Simulation summary

When an N atom (bonded to 2 C, and to Ga of the surface) of intact adsorbed Sn(NMe2)4 on pristine GaAs (110) facet (coverage 0.74 per nm²) is calculated with PBEsol ΔSCF on r2SCAN+rVV10 geometries (remark: not checked against measurements; partly dissociated, with a bond stretched by over 18%), the N 1s core-level shift relative to N bonded to 2 C and Sn in gas-phase Sn(NMe2)4 is -0.39 eV.
When one CO2 molecule in glassy GeSe$_2$ (at one cell's bottleneck, centred 1.75 Å from the nearest atom of the undisturbed glass, closest contact C to Se 2.99 Å, at the transition state) is calculated with r2SCAN+rVV10 (remark: a learned potential made the glass; counted from a lower form of the glass), the highest harmonic normal-mode frequency of the gas species with the glass network fixed is 2380 1/cm, the guest harm. vib. freq. (2nd highest, glass fixed) is 1340 1/cm, the 3rd largest harmonic wavenumber of the guest species with the host immobilized is 570 1/cm, the harmonic vibrational frequency of the guest's 4th highest mode with the glass atoms frozen is 560 1/cm, the harmonic vibrational frequency of the guest's 5th highest mode with the glass atoms frozen is 170 1/cm and the harmonic vibrational frequency of the guest's 6th highest mode with the glass atoms frozen is 140 1/cm.
We ran r2SCAN with semicore states on an O atom (bonded to 2 Ga and 1 Zn at 1.81 to 2.00 Å) in amorphous oxide of Ga and Zn in the atomic ratio 2:1 (defect-free, quenched sample 6) (remark: such values missed their lab check; a learned potential made the glass) and found that its ¹⁷O quadrupole coupling C_Q (eQV_zz/h) is 4.76 MHz.
When the point defect Si$_{\mathrm{i}}$ in beta-SiC (3C polytype, charge +3, spin 1/2, about C3v symmetry, nucleus: Si with 4 C at 1.81 to 2.00 Å and 1 Si at 2.38 Å, 2.38 Å from the atom with the most spin, mean of 3 alike) is calculated with PBEsol on HSE06 geometries (remark: the cell is far too small for this state), the local spin population from Voronoi analysis is 0.013 electrons.
When an unsupported (111) film with a thickness of 1.2 nm, made of cubic Ni (Fm$\bar{3}$m, cubic) (6 atomic layers, 300 K, current along [1-21]) is calculated with RPBE on rescaled PBEsol geometries (remark: not checked against measurements), the G$_{ball}$/W is 23.4 G₀/nm, the ballistic conductance per unit area is 1.48 ×10¹⁵ S/m², the ballistic conductance per unit area relative to bulk is 0.852, the conductivity normalised by its bulk value at the same constant τ is 0.876 and the G↑/(G↑ + G↓) in the ballistic limit (↑ = majority spin) is 32 %.
We ran r2SCAN on HSE06 geometries on Ti on Hf's site next to a vacancy of O in HfSiO4 (I41/amd) (charge -1, spin 1/2, about Cs symmetry, nucleus: O with 1 Si at 1.68 Å and 2 Hf at 2.13 to 2.21 Å, 4.47 Å from the atom with the most spin) (remark: in a test radical the isotropic part was over 25% off the all-electron value) and found that its ¹⁷O isotropic hyperfine coupling constant is 3.29 MHz and its ¹⁷O dipolar hyperfine coupling T (A∥ = a$_{iso}$ + 2T) is 0.51 MHz.
We ran PBEsol on r2SCAN+rVV10 geometries on a shorted capacitor of polar (Pca21) HfO2 (001) between RhAl(110) electrodes (8 cation planes thick, CsCl-type RhAl strained to fit the film, abrupt single-domain model, polarization counted from cubic fluorite) (remark: the same calculation in r2SCAN+rVV10 missed its lab check; includes any change in the interface's bonding) and found that its Φ$_n$(P away from electrode) − Φ$_n$(P toward electrode) is -0.61 eV.
We ran r2SCAN molecular dynamics on a recoiling In atom in InGaAs2 (CuAu-ordered zinc blende structure, bonded to 4 As, 144-atom cell at 0 K, kicked about 3° off [111], 2° from pointing at a bonded neighbour, on a line that passes 0.1 Å from the As atom 2.6 Å ahead, one trajectory after a recoil of 10.9 eV) and found that its distance of the primary knock-on atom (PKA) from its initial position at 834.62 fs is 0.52 Å.
We ran RPBE ΔSCF on r2SCAN+rVV10 geometries on a C atom (bonded to H, 2 C and Hf; one of 5 alike) of intact adsorbed HfCp(NMe2)3 on clean Pt(111) surface (coverage 0.94 per nm²) (remark: not checked against measurements; the hole is probably overscreened in this small cell; a charge-transfer final state, so the main line may lie higher) and found that its core-level C 1s binding-energy shift (relative to C bonded to H, 2 C and Hf in gaseous HfCp(NMe2)3, after adding the adsorbate-free surface's work function) is 0.78 eV.
When a Si atom (in F3Si; bonded to 3 F, and to O of the surface) of reacted SiF4 (split into F3Si (on Hf and O) and F (on Hf)) on HfO$_2$(001) (monoclinic, clean surface) (coverage 0.95 per nm²) is calculated with r2SCAN on r2SCAN+rVV10 geometries (remark: the surface is metastable, as it has a lower form; other products may be lower), the Bader charge on Si in the ground state is 3.25 e, the Bader charge on core-ionised Si, counting the hole's positive charge is 3.56 e and the adsorbate's uptake of Bader electrons in response to core ionisation (overstates the charge transfer) is 0.33.
When an O vacancy with 2 H atoms added near the interface between Al$_2$O$_3$ and In$_{0.5}$Ga$_{0.5}$As(110) (0.3 Å into the amorphous Al2O3 from interface 1, the upper (110) face of In0.5Ga0.5As against Al2O3) is calculated with HSE (remark: one site in one model), the total spin moment in charge state 0 is 0.00 Bohr magnetons.
We ran DD-PBE0 on HSE06 geometries on the point defect Mo$_{\mathrm{Sn}}$ in rutile SnO$_2$ (charge +1, spin 1/2, about D2h symmetry, nucleus: O with 3 Sn at 2.05 to 2.08 Å, 3.8 Å from the atom with the most spin, mean of 4 alike) and found that its ¹⁷O isotropic hyperfine coupling constant is -6.32 MHz, its ¹⁷O dipolar hyperfine coupling T (A∥ = a$_{iso}$ + 2T) is -1.11 MHz, its electric quadrupole interaction constant eQV_zz/h of O-17 is 6.69 MHz and its local spin population from Voronoi analysis is 0.006 electrons.
When the point defect Re$_{\mathrm{Zr}}$ in HfZrO$_4$ (P2$_1$, monoclinic) (an ordered alloy, in the growth that favours it most, with chemical potentials relative to the elements of 0 eV for Re and -6.31 eV for Zr) is calculated with r2SCAN with HSE06 band edges (remark: an unsure finite-size correction; not checked against measurements), the energy of formation for net charge -5 with the electron chemical potential at the VBM is 24.71 eV.
We ran r²SCAN on S on O's site next to Sn on Si's site in α-quartz SiO2 (P3221) (net spin 1 μB at charge +1 and 0 μB at charge 0) (remark: this method missed its lab check) and found that its trap level E$_t$ − E$_v$ (1+/0) is 0.61 eV and its trap depth E$_c$ − E$_t$ (1+/0) is 6.00 eV.
When the reaction Al(acac)Cl2* → Al(acac)Cl* + Cl* on Al-terminated NiAl(100) (acac: acetylacetonate) is calculated with optB88-vdW//rev-vdW-DF2 (remark: this method puts whole depositions too far uphill; an adsorbate has partly split), the reaction energy with each species adsorbed separately is -0.27 eV.
We ran HSE06 on r2SCAN geometries on a Zn atom (bonded to 4 O; 2.62 Å from the defect) at an O vacancy with one H 2.0 Å away (charge -1; as H on metal; the missing O was bonded to 3 In and 1 Zn; the metals nearest to the vacant site are Zn at 1.5 Å, In at 2.0 Å, In at 2.3 Å, In at 2.8 Å and In at 3.0 Å) in amorphous oxide of In and Zn in the atomic ratio 1:1 (remark: such values missed their lab check; a learned potential made the glass; it may ionize in a larger cell; metals trap two of the electrons, and in HSE06 such forms are almost never as stable as charge +1; the sign means little, as η is near 1) and found that its ⁶⁷Zn quadrupole coupling constant (C_Q) is -12.6 MHz.